DFT results

We ran PET-OMat-S (machine-learned potential) on Nb substituting for Hf (site 2 of 3) in Hf3S4Te2 in P3m1 (1 in 12) (remark: doubtful: it includes the strain energy of another functional's geometry) and found that its substitution energy E<sub>sub</sub> is 2.4 eV.
When La incorporated on the Ca sublattice (La<sub>Ca</sub>) in tetragonal Ca<sub>2</sub>Zn<sub>7</sub>Al in P-4m2, tetragonal (1 in every 8 substituted) is calculated with DFT-HSE06, the substitution energy E<sub>sub</sub> is -0.9 eV.
When As incorporated on the Se sublattice (As<sub>Se</sub>) in rhombohedral ordered Cd<sub>0.25</sub>Hg<sub>0.75</sub>Se<sub>0.25</sub>Te<sub>0.75</sub> in R3m, rhombohedral (1 in every 4 substituted) is calculated with DFT-r2SCAN (remark: doubtful), the substitution energy E<sub>sub</sub> is 1.2 eV.
When Hf incorporated on the Zr sublattice (Hf<sub>Zr</sub>) in hexagonal Zr<sub>3</sub>TiWSi<sub>3</sub> in P-6c2, hexagonal (1 in every 12 substituted) is calculated with PET-MAD-S 1.6 (machine-learned potential), the substitution energy E<sub>sub</sub> is 0.1 eV.
We ran r²SCAN+SOC on Sn incorporated on the As sublattice (Sn<sub>As</sub>) (site 2 of 2) in monoclinic Sc<sub>8</sub>As<sub>3</sub>Se<sub>4</sub> in C2/m, monoclinic (1 in every 6 substituted) (remark: doubtful: it includes the strain energy of another functional's geometry) and found that its substitution energy E<sub>sub</sub> is 2.3 eV.
When Mo incorporated on the Al sublattice (Mo<sub>Al</sub>) in tetragonal CuAlTe<sub>2</sub> in I-42d, tetragonal (1 in every 8 substituted) is calculated with MACE-MPA-0+D3(BJ) (machine-learned potential), the substitution energy E<sub>sub</sub> is 2.8 eV.
When Au incorporated on the Al sublattice (Au<sub>Al</sub>) in B2 RuAl (1 in every 16 substituted) is calculated with optB88-vdW, the substitution energy E<sub>sub</sub> is 2.7 eV.
When Sb incorporated on the Te sublattice (Sb<sub>Te</sub>) (next to 1 Ga and 2 In) in triclinic ordered In<sub>0.125</sub>Ga<sub>0.875</sub>Te<sub>0.25</sub>Se<sub>0.75</sub> in P1, triclinic (1 in every 4 substituted) is calculated with r²SCAN+D3(BJ) (remark: doubtful: it includes the strain energy of another functional's geometry), the substitution energy E<sub>sub</sub> is 1.2 eV.
When Ag substituting for Pd in Fe3PtPdNi3 in P4mm (1 in 4) is calculated with DFT-HSE06 (remark: doubtful: it includes the strain energy of another functional's geometry), the substitution energy E<sub>sub</sub> is 1.6 eV.
We ran DFT-PBEsol on C substituting for Ge (next to 3 Si and 1 Sn) in SnGe2Si5 in Pm (1 in 8) and found that its substitution energy E<sub>sub</sub> is 1.4 eV.
When Cd incorporated on the In sublattice (Cd<sub>In</sub>) (site 4 of 4) in trigonal In<sub>2</sub>BAs<sub>3</sub> in P3m1, trigonal (1 in every 16 substituted) is calculated with AM05 (remark: doubtful: it includes the strain energy of another functional's geometry), the substitution energy E<sub>sub</sub> is 0.5 eV.
When Ni substituting for Co (14-fold site) in Co5Al6 in C2/m (1 in 15) is calculated with SOGGA, the substitution energy E<sub>sub</sub> is -0.1 eV.
We ran DFT-PBEsol on Ti incorporated on the Zr sublattice (Ti<sub>Zr</sub>) (next to 4 Hf, 4 Zn and 4 Zr) in tetragonal HfZr<sub>4</sub>Zn<sub>3</sub> in P4/mmm, tetragonal (1 in every 16 substituted) (remark: doubtful: it relaxed to a cell whose proportions differ from the given one's by over 8%) and found that its substitution energy E<sub>sub</sub> is 0.1 eV.
When Mo incorporated on the Nb sublattice (Mo<sub>Nb</sub>) in monoclinic Ta<sub>6</sub>Nb<sub>2</sub>CN<sub>3</sub> in P2/m, monoclinic (1 in every 4 substituted) is calculated with DFT-r2SCAN, the substitution energy E<sub>sub</sub> is 1.0 eV.
When Ti incorporated on the Mn sublattice (Ti<sub>Mn</sub>) in cubic WMn<sub>2</sub> in Fd-3m, cubic (1 in every 16 substituted) is calculated with r²SCAN+rVV10, the substitution energy E<sub>sub</sub> is 0.2 eV.
We ran DFT-r2SCAN on Hf incorporated on the Ta sublattice (Hf<sub>Ta</sub>) (site 3 of 3) in trigonal Ta<sub>5</sub>Mo<sub>4</sub> in P-3m1, trigonal (1 in every 20 substituted) and found that its substitution energy E<sub>sub</sub> is 0.6 eV.